Calculated properties

| Crystal | Symmetry | Theory | Remark | Enthalpy of formation [eV per atom] |
|---|---|---|---|---|
| NbCoSi | Pnma | TM | doubtful: it includes the strain energy of another functional's geometry | -0.85 |